- (001)-oriented ScPdGa surface (space group Pnma, no. 62), thickness t = 3.7 Å: DFT (LDA) (remark: doubtful: it includes the strain energy of another functional's geometry) surface energy per unit area 2.1 J/m^2
- Zr2ZnSi (space group C2, no. 5), niobium on the zirconium site (Nb_Zr) (next to 3 Si and 4 Zn), on 1 of 14 sublattice sites: DFT (PBEsol) density of states within about 0.4 eV of the Fermi energy 0.652 states/eV per atom
- BaCu2O2 (space group I41/amd, No. 141), B on the Cu site, 1 in 12: MS0 (remark: doubtful: it includes the strain energy of another functional's geometry) substitution energy E_sub -0.7 eV
- PtAgCu5Al (space group R3m, no. 160): PET-OMat-S (machine-learned potential) ΔE_f -0.1 eV atom⁻¹
- SnPt3S2Se6 (space group Pm, no. 6), sheet, layer count 2: MS-B86bl (remark: doubtful) VBM depth below vacuum 5.6 eV
- Ti9Sc2Al25 (space group Immm, no. 71), mid pair: DFT (r2SCAN) density of states within about 0.4 eV of the Fermi energy 0.529 states/eV per atom, E_int of the pair (< 0 for attraction) -0.335 eV
- VMoNi12Ga2 (space group I4/mmm): PBEsol+DMFT calculated band-gap energy 0.0 eV
- La2Sc3 (space group R-3m), Lu substituting for Sc (next to 3 La and 9 Sc), 1 in 21: DFT (r2SCAN) density of states within about 0.4 eV of the Fermi energy 1.317 states/eV per atom
- Bi4Sb2S2Te7 (space group P1, no. 1): HSE06+D3(BJ) calculated widest band gap in the vicinity of the Fermi level 0.626 eV, calculated energy separation between the highest filled and lowest empty states 0.626 eV
- VRu2Zn (space group Immm, no. 71): PET-OMAD-S (machine-learned potential) bulk elastic modulus 235 GPa
- TlHCl2 (space group P21/m), sheet, 1 layer: HISS+SOC calculated direct band gap 4.346 eV
- (11-20)-oriented Al2C surface (space group P63/mmc, no. 194), thickness t = 9.3 Å: rVV10 electron affinity (EA) 4.2 eV
- Yb2O2S (space group P-3m1, no. 164): hybrid DFT (HSE06) optical transition energy (median) 9.187 eV
- V2OF4 (space group C2/c): PET-OMat-S (machine-learned potential) bulk elastic modulus 64 GPa
- (100)-oriented BaLaBi surface (space group I4/mmm, no. 139), thickness t = 9.9 Å: MS-PBEl density of states within about 0.2 eV of the Fermi energy 1.158 states/eV per atom
- TiMo2Se2Te4 (space group P3m1, no. 156), antimony on the tellurium site (Sb_Te) (site 2 of 4), on 1 of 16 sublattice sites: r2SCAN+rVV10 unit-cell parameter a 3.515 Å, c 21.16 Å, average distance from the impurity site to the 3 nearest atoms 2.770 Å, change in average atomic volume -0.405 %
- NiCu2Zn3 (space group P-3m1), (10-10) surface, 3.5 Å film: BEEF-vdW workfunction 4.1 eV
- LiCuAlGaSe4 (space group I-4, no. 82): DFT (r2SCAN) aggregate shear-wave velocity V_S 2.385 km/s, Debye temperature Θ_D from the average sound velocity 281.7 K
- Ga4BAs3Sb2 (space group Cm, no. 8), neutral native antimony interstitial (Sb_i), supercell of 30 atoms: DFT (r2SCAN) maximum change in position of a host atom 1.420 Å
- Sr2ScO3F (space group P4/nmm): SOGGA mean clamped-ion dielectric constant 3.649, static refractive index n(0) averaged over directions 1.910, refractive index difference n_e − n_o -0.073
- TiRh3 (space group Pm-3m): HSE12s density of states within about 0.4 eV of the Fermi energy 0.579 states/eV per atom
- MgAg8Sn2 (space group C2/m): hybrid DFT (HSE06) density of states within about 0.4 eV of the Fermi energy 0.231 states/eV per atom
- ordered Ta1.5Nb1.5Pt (space group R32, no. 155): DFT (r2SCAN) ΔE_f -0.5 eV atom⁻¹
- ordered CdSiAs0.5P1.5 (space group C2, no. 5): PET-OMAD-S (machine-learned potential) arithmetic mean of the Voigt and Reuss shear moduli 36.99 GPa, aggregate Young's modulus Y (VRH) 95.65 GPa, frequency of the highest optical mode at Γ in the computed cell 471.9 cm⁻¹, energy relative to the composition-weighted average of CdSiP2 and CdSiAs2 in their I-42d forms 1.875 meV atom⁻¹, ν_VRH 0.293, isotropic aggregate V_P 5.408 km/s